DFT results

RPBE gives a single Mo adatom at an A step (with a square microfacet) of fcc Co(111) (remark: the same calculation in r2SCAN+rVV10 missed its lab check on barriers; the adatom is metastable, as it's lower once it enters or rearranges the surface; functionals disagree on its spin) a diffusion barrier for hops on the terrace above the step of 0.322 eV, a ledge diffusion barrier, hopping at the foot of the step of 0.243 eV, a descent saddle-point energy for the hop mechanism, relative to the upper-edge adsorption site of 0.799 eV, an Ehrlich–Schwoebel barrier for hopping (step-descent saddle energy minus terrace saddle energy) of 0.781 eV, a step-descent barrier by exchange, from the upper step edge of 0.167 eV and an ES barrier for descent by exchange, E_saddle(step) − E_saddle(terrace) of 0.150 eV.
r²SCAN+rVV10 gives the isolated W adatom on Cu(111) at an A step (square microfacet) (remark: this method missed its lab check on barriers; the adatom is metastable, as it's lower once it enters or rearranges the surface) a diffusion barrier for hops on the terrace above the step of 0.077 eV, a ledge diffusion barrier, hopping at the foot of the step of 0.380 eV, a descent saddle-point energy for the hop mechanism, relative to the upper-edge adsorption site of 0.773 eV, an Ehrlich–Schwoebel barrier for hopping (step-descent saddle energy minus terrace saddle energy) of 0.708 eV, a step-descent barrier by exchange, from the upper step edge of 0.054 eV and an ES barrier for descent by exchange, E_saddle(step) − E_saddle(terrace) of -0.012 eV.
PBEsol predicts that a single Pd adatom at a close-packed step of Rh(100) (remark: the same calculation in r2SCAN+rVV10 missed its lab check on barriers) has a diffusion barrier for hops on the terrace above the step of 0.861 eV, a ledge diffusion barrier, hopping at the foot of the step of 0.558 eV, a descent saddle-point energy for the hop mechanism, relative to the upper-edge adsorption site of 1.154 eV, an Ehrlich–Schwoebel barrier for hopping (step-descent saddle energy minus terrace saddle energy) of 0.313 eV, a step-descent barrier by exchange, from the upper step edge of 1.458 eV and an ES barrier for descent by exchange, E_saddle(step) − E_saddle(terrace) of 0.616 eV.
PBEsol gives one Cr adatom at the triangular-microfaceted B step of the Ir(111) surface (remark: the same calculation in r2SCAN+rVV10 missed its lab check on barriers) a diffusion barrier for hops on the terrace above the step of 0.238 eV, a ledge diffusion barrier, hopping at the foot of the step of 0.372 eV, a descent saddle-point energy for the hop mechanism, relative to the upper-edge adsorption site of 0.334 eV, an Ehrlich–Schwoebel barrier for hopping (step-descent saddle energy minus terrace saddle energy) of 0.148 eV, a step-descent barrier by exchange, from the upper step edge of 0.676 eV and an ES barrier for descent by exchange, E_saddle(step) − E_saddle(terrace) of 0.490 eV.